Task: estimate the PBEsol result for Hf2ZrGeO8 (space group R3m).
Answer: lattice parameter a 3.526 angstrom, lattice constant c 34.37 angstrom, density 8.736 g cm⁻³ and mean nearest-neighbour distance 2.117 angstrom

Task: estimate the PBE result for NbAl5 (space group P6_322).
Answer: lattice parameter a 5.007 angstrom, lattice constant c 9.050 angstrom, density 3.850 g cm⁻³, mean nearest-neighbour distance 2.810 angstrom, minimum distance from Al to its nearest neighbors 2.808 angstrom and distance from Al to its farthest first-shell neighbor 2.914 angstrom

Q: What does r2SCAN give for ordered In0.25Ga0.375Al0.375N (space group Pm) (-2% biaxial strain in the (001) plane)?
A: The lattice parameter a is 5.493 angstrom, the lattice constant b is 3.173 angstrom, the lattice constant c is 10.72 angstrom, the density is 5.617 g cm⁻³, the mean nearest-neighbour distance is 1.919 angstrom and the minimum distance from Al to its nearest neighbors is 1.862 angstrom.

Task: estimate the r2SCAN+D3(BJ) result for ordered W0.25Mo0.75S1.5Se0.5 (space group Cm) (at 2 GPa).
Answer: lattice parameter a 25.01 angstrom, lattice constant b 3.184 angstrom, lattice constant c 5.511 angstrom, density 6.367 g cm⁻³, mean nearest-neighbour distance 2.413 angstrom and minimum distance from Se to its nearest neighbors 2.512 angstrom

Q: What does r2SCAN give for CuSbBiS (space group P4/nmm) (at 3 GPa)?
A: The lattice parameter a is 4.499 angstrom, the lattice constant c is 8.690 angstrom, the density is 8.050 g cm⁻³, the mean nearest-neighbour distance is 2.673 angstrom and the mean Cu-site bond distance (CN = 4) is 2.683 angstrom.

Q: What does PBE give for t-zirconia (-0.5% uniaxial strain along [110])?
A: The lattice parameter a is 3.614 angstrom, the lattice constant c is 5.287 angstrom, the density is 5.925 g cm⁻³, the mean nearest-neighbour distance is 2.075 angstrom, the minimum distance from O to its nearest neighbors is 2.075 angstrom and the distance from O to its farthest first-shell neighbor is 2.075 angstrom.
Measurements on unstrained ZrO2 (tetragonal, P42/nmc) find a = 5.11 Å (face-centred fluorite-type cell) and a density of 6.1 g/cm³ (theoretical density).

Q: What does r2SCAN give for ordered SnSe0.4Te0.6 (space group R-3m) (+2.4% uniaxial strain along [0001])?
A: The lattice parameter a is 4.373 angstrom, the lattice constant c is 55.10 angstrom, the density is 6.191 g cm⁻³, the mean nearest-neighbour distance is 3.108 angstrom, the minimum distance from Te to its nearest neighbors is 3.174 angstrom and the distance from Te to its farthest first-shell neighbor is 3.180 angstrom.

Task: estimate the PBE result for Ca6NiAu7 (space group R-3).
Answer: lattice parameter a 13.83 angstrom and lattice constant c 5.839 angstrom